We ran MS-B86bl on tetragonal Ag4CuAu3Bi4 in I-42m, no. 121 (remark: doubtful: it includes the strain energy of another functional's geometry) and found that its ΔEf is 0.0 eV atom⁻¹.

When orthorhombic PdPtSi2 in Pmn21, no. 31 (lattice parameters set to CoPtSi2 values) is calculated with GGA-PBEsol, the average DOS within approximately ±0.2 eV of the Fermi level is 0.246 states/eV per atom.

We ran r²SCAN on cubic NiAlP in F-43m, no. 216 and found that its cell parameter a is 5.431 Å, its crystallographic density Dx is 4.836 g/cc and its mean nearest-neighbour distance is 2.352 Å.

When Si2GeSn in Fmm2 (+1% uniaxial strain along [001]) is calculated with r²SCAN, the cell parameter a is 4.043 Å, the cell parameter along the b axis is 9.669 Å, the c-axis length is 10.44 Å, the crystallographic density Dx is 4.029 g/cc, the mean nearest-neighbour distance is 2.450 Å and the minimum first-shell distance around Ge is 2.429 Å.

We ran HSEsol on orthorhombic GeSi2 in Imma, no. 74 (biaxially strained by -2% in the (001) plane) and found that its theoretical band-gap energy is 0.7 eV.

When fluorite-type SnO2 in Fm-3m, no. 225 is calculated with optPBE-vdW, the average DOS within approximately ±0.4 eV of the Fermi level is 0.303 states/eV per atom.

We ran SG4 on Sr2Ir3Rh in R-3m and found that its average DOS within approximately ±0.2 eV of the Fermi level is 1.017 states/eV per atom.

When tetragonal Cu2AuIn in P4/mmm, no. 123 is calculated with rev-vdW-DF2, the average DOS within approximately ±0.2 eV of the Fermi level is 0.271 states/eV per atom and the average vF is 11.53 10⁵ m/s.

We ran DFT-LDA on trigonal AlPSiS in P3m1, no. 156 (remark: doubtful: it includes the strain energy of another functional's geometry) and found that its ΔEf is -0.6 eV atom⁻¹.

When rhombohedral PbBi2TiO6 in R3, no. 146 is calculated with DFT-LDA, the theoretical minimum vertical band gap is 2.151 eV.

We ran BEEF-vdW on monoclinic Pb4SSe2Te in P2/m, no. 10 (remark: doubtful) and found that its conduction-band effective mass is 0.17 mₑ.

We ran PET-OMat-S (machine-learned potential) on rhombohedral Mg3ZnS2Te2 in R3m, no. 160 and found that its shear modulus (VRH average) is 15.44 GPa, its isotropic Young's modulus in the Voigt–Reuss–Hill (VRH) scheme is 41.41 GPa, its c11 is 71.46 GPa, its c12 is 32.25 GPa, its c13 is 26.65 GPa and its c33 is 75.83 GPa.